Simulation summary

With revTPSS, we obtain for N_O (3-fold site) in monoclinic BaBiO3 [C2/m] (8.33% N substitution) an electronic density of states near the Fermi level (within about 0.4 eV) of 0.115 states/eV per atom.
With LDA, we obtain for Ga_Al in NbRu2Al [P4/mmm] (12.5% Ga substitution) an electronic density of states near the Fermi level (within about 0.4 eV) of 0.323 states/eV per atom.
Calculations on Ba3TaTi2O9 [P2/m] with r2SCAN yield an electronic density of states near the Fermi level (within about 0.4 eV) of 0.195 states/eV per atom.
With PBE+D3, we obtain for Sn_In in In2Ga4P3Sb3 [Pmm2] (1-in-4 replacement) (remark: doubtful) an electronic density of states near the Fermi level (within about 0.4 eV) of 0.164 states/eV per atom.
Calculations on InGa3Al4 [Pm] with PBEsol yield an electronic density of states near the Fermi level (within about 0.4 eV) of 0.385 states/eV per atom.
With PBEsol, we obtain for Pb substituting for Mg in B2 MgSc [Pm-3m] (1 in 16) an electronic density of states near the Fermi level (within about 0.4 eV) of 1.063 states/eV per atom.
Calculations on Au3Ag3Sn2 [P-6m2] with RPBE (remark: doubtful) yield an electronic density of states near the Fermi level (within about 0.4 eV) of 0.264 states/eV per atom.
With r2SCAN+rVV10, we obtain for Pd_Ni in TiNiSi2 [P4/mmm] (1-in-8 replacement) an electronic density of states near the Fermi level (within about 0.4 eV) of 0.482 states/eV per atom.
With optB86b-vdW, we obtain for LaC2 [Fmmm] an electronic density of states near the Fermi level (within about 0.4 eV) of 0.355 states/eV per atom.
With PBEsol, we obtain for neutral Vac_Ta in ZrTa3C4 [Pm-3m] (32-atom host supercell) an electronic density of states near the Fermi level (within about 0.4 eV) of 0.258 states/eV per atom.
With PBEsol, we obtain for neutral N_i in 2H-TaS2 (24-atom host supercell) an electronic density of states near the Fermi level (within about 0.4 eV) of 0.426 states/eV per atom.
With PBEsol, we obtain for Ag_Cu (site 1 of 3) in AlCu [P-1] (10% Ag substitution) an electronic density of states near the Fermi level (within about 0.4 eV) of 0.217 states/eV per atom.
Calculations on neutral W_Nb in NbWS4 [P-6m2] (24-atom host supercell) with optB88-vdW yield an electronic density of states near the Fermi level (within about 0.4 eV) of 0.287 states/eV per atom.
Calculations on Sr3Zn4Sb4 [C2/m] with r2SCAN yield an electronic density of states near the Fermi level (within about 0.4 eV) of 0.330 states/eV per atom.
Calculations on a neutral Al vacancy (next to 4 Ag, 6 Al and 2 Cu) in AgCu2Al3 [P2/m] (36-atom cell) with WC yield an electronic density of states near the Fermi level (within about 0.4 eV) of 0.315 states/eV per atom.
Calculations on In substituting for Si (site 3 of 4) in HfZrTi2Si4 [Pm] (6.25% In) with PBE yield an electronic density of states near the Fermi level (within about 0.4 eV) of 0.401 states/eV per atom.
With LDA, we obtain for RbAu5 [P6/mmm] (remark: doubtful) an electronic density of states near the Fermi level (within about 0.4 eV) of 0.223 states/eV per atom.
With PBE, we obtain for a neutral Ni vacancy in Ni2Si [Fm-3m] (24-atom cell) (remark: doubtful) an electronic density of states near the Fermi level (within about 0.4 eV) of 0.552 states/eV per atom.
With PBEsol, we obtain for Pd substituting for Pt in PtHg4 [Im-3m] (1 in 5) an electronic density of states near the Fermi level (within about 0.4 eV) of 0.203 states/eV per atom.
Calculations on Hg_In in PdIn [P4/mmm] (biaxial ε∥ = +1% on (001), 12.5% Hg) with PBEsol yield an electronic density of states near the Fermi level (within about 0.4 eV) of 0.383 states/eV per atom.
Calculations on neutral Vac_Mg in hcp Mg [P6_3/mmc] (36-atom host supercell) with PBEsol yield an electronic density of states near the Fermi level (within about 0.4 eV) of 0.409 states/eV per atom.
Calculations on neutral Au_Sb in AuSn2Sb2 [P-1] (30-atom host supercell) with WC yield an electronic density of states near the Fermi level (within about 0.4 eV) of 0.396 states/eV per atom.
Calculations on Re_Mo in HfZrWMo3 [R3m] (1-in-12 replacement) with PBEsol yield an electronic density of states near the Fermi level (within about 0.4 eV) of 0.546 states/eV per atom.
With PBE, we obtain for Cd substituting for Ga (4-fold site) in Ga2Al2N3As [P3m1] (1 in 8) an electronic density of states near the Fermi level (within about 0.4 eV) of 0.080 states/eV per atom.
With PBEsol, we obtain for Bi_Nb (next to 6 N) in TaNb2CN2 [P3m1] (1-in-8 replacement) an electronic density of states near the Fermi level (within about 0.4 eV) of 0.401 states/eV per atom.
Calculations on HfTiMo2Si4 [Pm] with PBEsol yield an electronic density of states near the Fermi level (within about 0.4 eV) of 0.660 states/eV per atom.
With PBEsol, we obtain for a neutral Mo vacancy (next to 4 Ag, 4 Ir, 1 Mo and 3 W) in W4Mo2Ir3Ag3 [Pm] (24-atom cell) an electronic density of states near the Fermi level (within about 0.4 eV) of 0.663 states/eV per atom.
Calculations on Ag_Ti in HfTiC2 [R-3m] (1-in-7 replacement) with PBE yield an electronic density of states near the Fermi level (within about 0.4 eV) of 0.219 states/eV per atom.
Calculations on Sr_La in LaY3Se4 [Pm-3m] (25% Sr substitution) with LDA yield an electronic density of states near the Fermi level (within about 0.4 eV) of 0.501 states/eV per atom.
In experiments on CrTe (P63/mmc), the ordered moment is 2.45 μB (NiAs type, for Cr). With WC, we obtain for NiAs-type CrTe [P63/mmc] an electronic density of states near the Fermi level (within about 0.4 eV) of 0.500 states/eV per atom, an electron spin polarization in an energy window around EF of 59.75 % and a maximum local spin moment of 4.022 μB.
Calculations on Ta substituting for W (site 2 of 3) in W5Mo [Cmmm] (20% Ta) with r2SCAN yield an electronic density of states near the Fermi level (within about 0.4 eV) of 0.422 states/eV per atom.
With optB88-vdW, we obtain for P_C (next to 1 Si and 3 Ta) in TaSiC2 [P3m1] (1-in-16 replacement) an electronic density of states near the Fermi level (within about 0.4 eV) of 0.272 states/eV per atom.